According to r2SCAN, SnGeSi (P-3m1) has a cell length a of 4.160 Å, a lattice constant c of 10.25 Å, a volumetric mass density of 4.743 g/cm3, an avg. NN distance rNN of 2.463 Å, a distance from silicon to the closest atom in its first coordination shell of 2.399 Å and a first-shell Si bond distance (max.) of 2.498 Å.

At the AM05 level, Pd3Ga (Pm-3m) shows a softest optical mode frequency at q = 0 (negative if unstable) of 129.1 cm⁻¹.

At the LDA level, Ag6SbAsO8 (P23) shows a ΔHf of -0.7 eV/atom.

According to HSE06, Li2In2Se3Te (C2) has a calculated direct band gap of 2.375 eV.

At the r²SCAN+rVV10 level, Ba2PdGa (R3m) shows an atomic volume of 38 Å³ per atom.

At the PBEsol+DMFT level, Sc2TiCo3 (P2/m) shows a calculated Eg of 0.0 eV.

At the PET-OMAD-S (machine-learned potential) level, Al6PAs4Sb (Pmm2) shows a bulk modulus K of 66 GPa.

According to HSE06, HgRhNiIn (F-43m) has an atomic volume of 16 Å³ per atom.

At the rev-vdW-DF2 level, Ag2BiSbSe4 (P2/m) (remark: without LO-TO splitting) shows a highest optical phonon frequency at Γ of 152 cm⁻¹.

According to HISS, La2CoRhSi6 (Amm2) has a calculated Eg of 0.0 eV.

At the r2SCAN level, 2H-gallium phosphide ((11-20) plane strained biaxially by +1.5%) shows an E_strained − E_unstrained of 5.503 meV atom⁻¹ and an average in-plane normal stress (+ tensile, − compressive) of 2.849 GPa.

At the HSE06 level, HfNi2Si3 (P-4m2) shows an average DOS within approximately ±0.2 eV of the Fermi level of 0.240 states/eV per atom, a GH of 48.94 GPa, a VRH-averaged elastic modulus E of 133.1 GPa, an elastic stiffness coefficient c11 of 277.1 GPa, an elastic stiffness coefficient c12 of 85.95 GPa and an elastic stiffness coefficient c13 of 112.0 GPa.

According to HSE06, InAlGa2O6 (Cm) has a calculated Eg of 4.1 eV.

At the PBEsol level, In4N3As (P3m1) (remark: doubtful: the k-mesh, or the interpolation on it, may be too coarse; without LO-TO splitting) shows a highest optical phonon frequency at Γ of 530 cm⁻¹.

According to PBEsol, VNiSi (Imma) has a room-temperature resistivity of 37 μΩ·cm.

According to PBEsol, Y2ScCu2AgO6 (C2) has a ⟨ε∞⟩ of 5.416 and a direction-averaged n(0) of 2.327.